DFT results

Y3PtAu2In3 [P-62m]
functional: HSE06
mean density of states in a window of roughly ±0.2 eV centred on EF: 0.355 states/eV per atom

V4WIr5 [P4/mmm]
functional: vdW-DF3-opt2
mean density of states in a window of roughly ±0.2 eV centred on EF: 0.975 states/eV per atom

ScZrTiAl [P4/nmm], (100) surface, 8.3 Å film
functional: MS1
mean density of states in a window of roughly ±0.2 eV centred on EF: 1.240 states/eV per atom

WMn2Si (1 1 0) [Fm-3m], 6.1 Å slab
functional: HISS
mean density of states in a window of roughly ±0.2 eV centred on EF: 0.256 states/eV per atom
DOS spin polarization near EF: -0.43 %
largest atomic spin magnetic moment: 3.639 Bohr magnetons

MgAuSb [F-43m]
functional: PBEsol
mean density of states in a window of roughly ±0.2 eV centred on EF: 0.183 states/eV per atom
average Fermi velocity: 7.061 10⁵ m/s

YAu2In, (110) film, about 7 Å thick, with Cu for the outermost Au
functional: r2SCAN
mean density of states in a window of roughly ±0.2 eV centred on EF: 0.527 states/eV per atom

CaPtAl2 [R3m]
functional: HSE06
mean density of states in a window of roughly ±0.2 eV centred on EF: 0.333 states/eV per atom
average Fermi velocity: 8.376 10⁵ m/s

Rh5Si3 (0 1 0) [Pbam], 10.1 Å slab
functional: OFR2
mean density of states in a window of roughly ±0.2 eV centred on EF: 0.591 states/eV per atom

TiCrMnAl [F-43m]
functional: optB86b-vdW+SOC
mean density of states in a window of roughly ±0.2 eV centred on EF: 1.066 states/eV per atom
largest atomic spin magnetic moment: 2.232 Bohr magnetons
largest orbital moment magnitude on any atom: 0.022 Bohr magnetons

Fe2CoGe (1 1 0) [F-43m], 6.0 Å slab
functional: r2SCAN
mean density of states in a window of roughly ±0.2 eV centred on EF: 0.780 states/eV per atom
DOS spin polarization near EF: -49.36 %
largest atomic spin magnetic moment: 2.992 Bohr magnetons

Ba2NiO4 [I4/mmm], (001) surface, 19.3 Å film
functional: OFR2
mean density of states in a window of roughly ±0.2 eV centred on EF: 1.021 states/eV per atom

LaFe2PN [Cmcm]
functional: SOGGA
mean density of states in a window of roughly ±0.2 eV centred on EF: 0.674 states/eV per atom

Au6In2Sn (0 1 0) [C2/m], 8.0 Å slab
functional: LDA
remark: doubtful
mean density of states in a window of roughly ±0.2 eV centred on EF: 0.321 states/eV per atom

ZnAl (1 1 0) [P4/mmm], 7.9 Å slab
functional: SOGGA
remark: doubtful
mean density of states in a window of roughly ±0.2 eV centred on EF: 0.328 states/eV per atom

Pt5Sn (1 0 0) [Cmmm], 10.0 Å slab
functional: PBEsol
mean density of states in a window of roughly ±0.2 eV centred on EF: 0.752 states/eV per atom

HfZr2 (10-10) [P6/mmm], 12.9 Å slab
functional: PBEsol
mean density of states in a window of roughly ±0.2 eV centred on EF: 1.097 states/eV per atom

Sc4Te4Se (1 1 0) [C2/m], 15.1 Å slab
functional: PBEsol
mean density of states in a window of roughly ±0.2 eV centred on EF: 0.508 states/eV per atom

BaPdCuGa2 (1 1 0) [P4/nmm], 10.9 Å slab
functional: LDA
mean density of states in a window of roughly ±0.2 eV centred on EF: 0.558 states/eV per atom

Cu3In [I4/mmm], (100) surface, 9.5 Å film
functional: HSE06
mean density of states in a window of roughly ±0.2 eV centred on EF: 0.261 states/eV per atom

tetragonal germanium phosphide (1 1 0), 10.0 Å slab
functional: r2SCAN
mean density of states in a window of roughly ±0.2 eV centred on EF: 0.321 states/eV per atom

ScAuIn (10-10) [P-62m], 4.4 Å slab
functional: r2SCAN
mean density of states in a window of roughly ±0.2 eV centred on EF: 1.048 states/eV per atom

Mg3PdAl3Ge2 (10-10) [P-62m], 5.8 Å slab
functional: MS-PBEl
mean density of states in a window of roughly ±0.2 eV centred on EF: 0.347 states/eV per atom

Heusler TiCo2Sn [Fm-3m], (110) surface, 8.5 Å film
functional: PBEsol
mean density of states in a window of roughly ±0.2 eV centred on EF: 0.789 states/eV per atom
DOS spin polarization near EF: 4.38 %
largest atomic spin magnetic moment: 0.655 Bohr magnetons

Mg4Au3In (10-10) [R-3m], 4.1 Å slab
functional: PBEsol
mean density of states in a window of roughly ±0.2 eV centred on EF: 0.493 states/eV per atom